HSE06 on a learned potential's paths predicts that Ca migration by the vacancy mechanism in CaScO(BO3) (Pnma) (charge: 2, path: the easiest) has a migration barrier of 1.55 eV. RPA+ on r2SCAN's orbitals gives Ca diffusing interstitially in hexagonal lanthanum oxide (q=+2) (remark: this method missed its lab check) an energy barrier for diffusion within the (0 0 1) plane of 1.65 eV. HSE06 gives W diffusing interstitially in monoclinic hafnium oxide (q=+2) (remark: The program warned of excitonic_instability at the lowest form or on the highest hop, so an electronic state may not be the lowest; At the highest saddle the closed shell isn't the lowest electronic state; If the spin changes on the way, to 2 unpaired electrons, the barrier in r2SCAN could be as low as 2.65 eV; If the spin changes on the way, to 2 unpaired electrons, the barrier in HSE06 could be as low as 2.78 eV; this method missed its lab check) a migration barrier along [1 0 1] of 3.30 eV. r2SCAN predicts that Zr migration by the vacancy mechanism in Al (Fm-3m) (fcc, on Al's site, paired with a vacancy of Al) has a ΔE_m for 3D migration of 1.33 eV, a maximum E_saddle among steps that move the dopant of 1.33 eV, an activation energy for diffusion (E_a) of 1.95 eV, an E_f^vac of 0.79 eV and an E_bind of the vacancy-impurity complex (attractive if > 0) of 0.16 eV. In experiments on Al (Fm-3m), the activation energy of diffusion is 242 kJ/mol (for Zr). r2SCAN gives diffusion of Ti-site Ge via Ti vacancies in rutile titanium dioxide (q=-4) (remark: this method missed its lab check) a migration barrier along [0 0 1] of 1.68 eV. r2SCAN+U on a learned potential's paths gives Ag vacancy hopping in AgV₄O₁₀ (silver vanadium oxide) (P1) (ion charge: 1, path: the easiest) a migration barrier of 0.42 eV. RPA+ on r2SCAN's orbitals predicts that Ar diffusing interstitially in ordered zinc-blende GaInAs₂ (q=0) (remark: In r2SCAN, at the highest saddle, a mostly filled level lies 0.19 eV above the host's conduction edge, so with that method's gap the defect may not hold this charge there) has an energy barrier for diffusion within the (0 0 1) plane of 0.84 eV. r2SCAN on a learned potential's paths gives C diffusing interstitially in B1 titanium carbide (path: the easiest) a migration barrier of 0.34 eV. RPA+ on r2SCAN's orbitals gives Cl diffusing interstitially in bulk 2H-tungsten disulfide (q=+1) (remark: In this method r2SCAN's two structures are level within 0.03 eV, so they probably aren't its own minimum and saddle, and its own barrier may be higher; this method missed its lab check) an energy barrier for diffusion within the (0 0 1) plane of 0.00 eV. HSE06 predicts that N diffusing interstitially in ordered ferroelectric HZO (q=-3) has a migration barrier along [1 0 0] of 1.30 eV. RPA+ on HSE06's orbitals gives O diffusing interstitially in bulk 2H-molybdenum disulfide (q=0) (remark: The program warned of gap_may_close; this method missed its lab check) an energy barrier for diffusion within the (0 0 1) plane of 1.74 eV. RPA+ on r2SCAN's orbitals gives Na migration by the vacancy mechanism in NaBr (rock-salt, charge -1) a migration barrier for a nearest-neighbor hop of 4.21 Å of 0.61 eV. HSE06 on a learned potential's paths predicts that O vacancy hopping in ilmenite-type manganese metagermanate (ion charge: -2, path: the easiest) has a migration barrier of 0.71 eV. r2SCAN on a learned potential's paths predicts that N vacancy hopping in Y₂Hf₂N₃ (yttrium hafnium nitride) (C2/m) (path: the easiest) has a migration barrier of 2.90 eV. HSE06 predicts that Ar diffusing interstitially in diamond-cubic carbon (q=0) (remark: At the highest saddle the closed shell isn't the lowest electronic state; r2SCAN's value in the smaller cell, where this and the later corrections are taken, differs from the larger cell's by 0.23 eV) has a ΔE_m for three-dimensional migration of 3.02 eV. r2SCAN on a learned potential's paths gives O vacancy hopping in bilayer strontium ruthenate (Ccce) (path: the easiest) a migration barrier of 1.84 eV.